Formula & Space group & Case & Theory & Result \\
\hline
Ba$_3$Sn$_2$ & No. 96 & electron carriers & HSE06 + spin-orbit coupling & maximum S²σ/τ at 300 K 9.0 ×10¹⁰ W/(m K² s); maximum S²σ/τ at 600 K 14 ×10¹⁰ W/(m K² s); maximum S²σ/τ at 900 K 16 ×10¹⁰ W/(m K² s) \\
Cr$_2$Zn$_9$Ga$_3$ & No. 164 & - & r²SCAN + spin-orbit coupling & magnetocrystalline anisotropy energy per unit volume 0.15 MJ/m³; magnetocrystalline anisotropy (MCA) 0.10 meV per magnetic atom \\
La2Y2Ge2N & I4/mmm & - & DFT-r2SCAN & free-carrier plasma frequency 2.04 eV; root mean square (RMS) electron velocity on the Fermi surface 3.51 ×10⁵ m/s; ρλ 42.2 ×10⁻¹⁶ Ω m²; minimum plasma frequency 0.60 eV; largest principal value of ω$_p$ 2.46 eV; ρ × λ (best axis) 29.0 ×10⁻¹⁶ Ω m² \\
rocksalt lead sulphide & - & tungsten interstitial (W$_{i}$) & DFT-HSE06 & (+5/+4) thermodynamic transition level above the valence band edge 0.04 eV; (+5/+4) thermodynamic transition level below the conduction band edge 0.77 eV; (+4/+3) thermodynamic transition level above the valence band edge 0.74 eV; (+4/+3) thermodynamic transition level below the conduction band edge 0.07 eV \\
MgCo$_3$FeO$_8$ & No. 12 & - & r²SCAN+U & net magnetic moment μ 0.0 μB per atom \\
CrRh$_2$Pd & No. 123 & - & DFT-r2SCAN & mean spins by Hirshfeld partitioning (Cr) 2.46 μB \\
SrZrGe$_2$O$_7$ & No. 5 & - & DFT-r2SCAN & rms displacement of Sr along the a axis at 298 K 0.097 angstrom; rms displacement of Sr along the b axis at 298 K 0.076 angstrom; root mean square atomic displacement (Sr, ∥ c, 298 K) 0.132 angstrom; rms displacement of Zr along the a axis at 298 K 0.063 angstrom; rms displacement of Zr along the b axis at 298 K 0.065 angstrom; root mean square atomic displacement (Zr, ∥ c, 298 K) 0.066 angstrom \\
LiYW$_2$O$_8$ (lithium yttrium double tungstate) & No. 13 & p-type transport & r²SCAN + spin-orbit coupling & maximum S²σ/τ at 600 K 15 ×10¹⁰ W/(m K² s); maximum S²σ/τ at 900 K 17 ×10¹⁰ W/(m K² s) \\